DFT results

At the ωB97M-V//r2SCAN+rVV10 level, the reaction MoOCl4 → MoOCl3* + Cl* (opening one of the surface's Si-O bonds) on amorphous SiO$_{2}$ with Si-bound CH$_{3}$ groups at an areal density of 4.1 nm⁻² (1.45 nm² periodic slab model) (remark: r2SCAN+rVV10 missed its lab check on barriers; a higher saddle may lie on the way; may include the release of crowding strain; one patch of a glass that a learned potential made; the slab may have a lower form) shows an activation barrier relative to the adsorbed state of 1.31 eV and a TS energy relative to separated reactants of 0.64 eV.

According to HSE06-D3(BJ)//r2SCAN+rVV10, the reaction SiH2Cl2(g) → SiH2Cl* + Cl* (dissociative adsorption; SiH2Cl goes to the Ge atom and Cl to the Si atom) at two neighbouring rebonded atoms at a step's foot (bare Si and bare Ge) on otherwise hydrogen-covered silicon (001)-(2×1) surface with SB steps in the rebonded configuration (4.73 nm² simulation cell) (remark: r2SCAN+rVV10 missed its lab check on barriers; a barrierless path may exist) has an E$_{a}$ from the adsorbed state of 0.04 eV, a transition state energy with respect to the isolated reactants of -0.58 eV and a reverse barrier of 1.98 eV.

At the RPBE//r2SCAN+rVV10 level, the reaction Br* + H* → HBr(g) (recombinative desorption) at the two atoms of one dimer (Ge-Br and Ge-H) on otherwise clean germanium (001)-(2×1) surface (2.56 nm² simulation cell) (remark: r2SCAN+rVV10 missed its lab check on barriers; no saddle was found) shows a reaction barrier of 1.44 eV.

According to rev-vdW-DF2//r2SCAN+rVV10, the reaction nPrCOOH → C4H7O2* + H* (nPrCOOH = butanoic acid) on amorphous Al$_{2}$O$_{3}$ with 7.2 OH/nm² (1.11 nm² periodic slab model) (remark: r2SCAN+rVV10 missed its lab check on barriers; one patch of a glass that a learned potential made; the slab has a lower form) has an activation barrier relative to the adsorbed state of 0.01 eV and a TS energy relative to separated reactants of -1.39 eV.